1. In3Ga2As4Sb(010) surface [#8], 8.5 Å film: PBEsol+D3 EA 3.96 eV
2. IrPdCuGa [F-43m]: GAM density of states N(E) averaged over approximately EF ± 0.4 eV 0.446 states/eV per atom
3. Sc5Co [#12]: WC density of states N(E) averaged over approximately EF ± 0.2 eV 1.341 states/eV per atom
4. Au2Ag2SnBi [I4mm], neutral Sn-on-Bi antisite, 30-atom cell: PBEsol density of states N(E) averaged over approximately EF ± 0.4 eV 0.338 states/eV per atom
5. silicon sesquitelluride (Si2Te3), neutral Si-on-Te antisite defect (SiTe) in a sheet, 30-atom cell: LDA density of states N(E) averaged over approximately EF ± 0.4 eV 0.321 states/eV per atom
6. Ti6NiBi2 [#157], neutral Ni self-interstitial (Ni(i)), 27-atom cell: r²SCAN density of states N(E) averaged over approximately EF ± 0.4 eV 0.830 states/eV per atom
7. MgZnGaAl2 [#107], In-on-Mg substitution (InMg), 1 in 5: r2SCAN+SOC substitution energy 0.53 eV
8. Cu3Ru3Nb2 [#164]: PET-OMat-S (machine-learned potential) V/N 14.4 Å^3/atom
9. cadmium silicon diphosphide (CdSiP2) [#122], Ru-on-Cd substitution (RuCd), 1 in 8: r²SCAN substitution energy 1.44 eV
10. TaTi4Nb4 [Fmm2]: r2SCAN+D3(BJ) density of states N(E) averaged over approximately EF ± 0.4 eV 1.472 states/eV per atom, alloy formation enthalpy from the Fmmm parent compounds Ta5Nb4 and Ti5Nb4 12.98 meV atom⁻¹
11. beta-LiSn(001) surface, 4.3 Å film: HSE06 calculated Eg 0.00 eV [lab value: bulk LiSn (P2/m): band gap 0 eV (metallic, no gap)]
12. V6IrAl [#200], Ag-on-Ir substitution (Ag(Ir)), 1 in 4: HSE06 density of states N(E) averaged over approximately EF ± 0.4 eV 0.701 states/eV per atom
13. Hf5Te4(101) surface [#87], 14.1 Å film: HSE06 calculated Eg 0.00 eV
14. Ra2SrPo3(10-10) surface [#164], 8.7 Å film: PBEsol mean NN distance 3.382 Å, film thickness t from the outermost nuclear positions 8.077 Å, smallest interatomic separation 3.263 Å
15. TiAg2 [P6/mmm]: rev-vdW-DF2 density of states N(E) averaged over approximately EF ± 0.2 eV 0.876 states/eV per atom, mean Fermi velocity ⟨vF⟩ 3.710 10⁵ m/s
16. FeAlGe [#131]: r2SCAN+rVV10 E_f 0.02 eV/atom
17. MgInAl [P4/nmm], (100) surface, 10.8 Å film: HSE12s (remark: doubtful: it includes the strain energy of another functional's geometry) surface formation energy 0.59 J/m2
18. Zn3SeTe2(010) surface [#9], 6.3 Å film: PBEsol surface formation energy 0.38 J/m2
19. BeZnI4 [#23], Cu-on-Zn substitution (CuZn), 1 in 8: DD-RSH-CAM calculated energy of the lowest unoccupied state relative to the highest occupied state 4.756 eV, M_tot per cell 1 μ_B, maximum local spin moment 0.838 μ_B
20. HfNi2As2(11-20) surface [#164], 7.9 Å film: PBEsol+DMFT max. long-lived d moment (PM state) 0.123 μ_B, maximum equal-time d-shell moment 1.008 μ_B, mass enhancement m*/m 1.302
21. Cd4ZnTe5 [#82]: HSE06 V/N 34.0 Å^3/atom
22. Sc5Co2Te [Fmmm], Bi substituting for Sc (4-fold site), 1 in 20: r²SCAN a-axis lattice constant 9.888 Å, b-axis length 9.700 Å, lattice constant c 13.38 Å, average bond length at the dopant site (4 nearest neighbors) 2.780 Å, change in cell volume per atom 0.931 %
23. Sc3Ru3BP2 [P-62m], (10-10) surface, 5.6 Å film: SevenNet-0 (machine-learned potential) surface formation energy 1.69 J/m2
24. CrAsS4 [#12]: rVV10 G_VRH 18.30 GPa, Young's modulus E in the Hill approximation 46.69 GPa, highest zone-center phonon frequency of the computed cell 399.6 cm⁻¹, maximum local spin moment 2.627 μ_B, ν (Hill average) 0.276
25. Pb3SnSSe3 [#38], neutral Se vacancy defect (VSe) (next to 4 Pb and 2 Sn), 32-atom cell: r²SCAN average outward movement of the atoms coordinating the defect site -0.102 Å, displacement d_max of the most displaced host atom 0.542 Å
26. Y2Pt3PdGa4 [C222], Ge substituting for Ga (site 2 of 3), 1 in 12: r²SCAN substitution energy 0.25 eV
27. Y3Pd2Si3 [P21/m]: BEEF-vdW density of states N(E) averaged over approximately EF ± 0.4 eV 0.471 states/eV per atom
28. Mn2PdNiSb2 [#160], vanadium-on-Mn substitution (4-fold site), under +2% of biaxial strain in the (0001) plane ({111} on the underlying cubic axes), 25% V: LDA density of states N(E) averaged over approximately EF ± 0.4 eV 0.528 states/eV per atom, spin polarization P close to the Fermi level 57.98 %, M_tot per cell 13.99 μ_B, maximum local spin moment 3.668 μ_B
29. Mn3Ga2Al(010) surface [#65], 11.4 Å film: LDA net magnetization 1.35 μ_B/atom
30. Ni4Zn3Ge(100) surface [#139], 3.8 Å film: r²SCAN mean NN distance 2.411 Å, film thickness t from the outermost nuclear positions 2.621 Å, smallest interatomic separation 2.372 Å
31. TaMoN [#129], As-on-N substitution (AsN), 6.25% As: HSE06 density of states N(E) averaged over approximately EF ± 0.4 eV 0.230 states/eV per atom
32. YNi3Ga2 [#191], Sc-on-Y substitution (ScY) (6-fold site), 1 in 6: r2SCAN+rVV10 substitution energy 0.13 eV